Simulation summary

- SnBi2CaO8 (space group #12): r²SCAN G-modulus 69 GPa, Young's modulus of elasticity 179 GPa
- hexagonal nickel(II) telluride: r²SCAN G-modulus 35 GPa, Young's modulus of elasticity 85 GPa
- OsZrB4 (space group #55): r²SCAN G-modulus 172 GPa, Young's modulus of elasticity 429 GPa
- ScAl3B4O12 (space group C2): r²SCAN G-modulus 150 GPa, Young's modulus of elasticity 373 GPa